Simulation summary

- SiO₂ (amorphous, Si:OH = 6:1, model formula Si₃₆O₇₅H₆), reaction Si-OH + HBr → Si-Br + H2O of one molecule with one Si-OH bond, cleavage of one 1.62 Å bond chosen for a low-lying transition state, between an attacked Si bonded to 4 O and a leaving O bonded to 1 H and 1 Si with a bond angle of 124°: r2SCAN+rVV10 (remark: this method missed its lab check on reaction energies; the glass is a bond-switching model) Gibbs free energy of reaction at 25 °C with the byproduct released to the gas phase and each gas at 1 bar 0.24 eV, Gibbs free energy of reaction at 400 °C with the byproduct released to the gas phase and each gas at 1 bar 0.22 eV, Gibbs free energy of reaction at 900 °C with the byproduct released to the gas phase and each gas at 1 bar 0.20 eV
- amorphous Hf2Si2O5N2, reaction Hf-O + HBr → Hf-Br + H-O of one molecule with one Hf-O bond, at one 2.05 Å bond picked for a low transition state, with the attacked Hf bonded to 4 O and 1 N, and the leaving O to 1 Si and 1 Hf at an angle of 139° to the bond: r2SCAN+rVV10 (remark: this method missed its lab check on reaction energies; a learned potential made the glass; other bonds change too; the search is unsure in glasses with a metal; the molecule splits at another bond first; the attacked bond doesn't fully break) Gibbs free energy of reaction at 25 °C with each gas at 1 bar -0.69 eV, Gibbs free energy of reaction at 400 °C with each gas at 1 bar -0.12 eV, Gibbs free energy of reaction at 900 °C with each gas at 1 bar 0.60 eV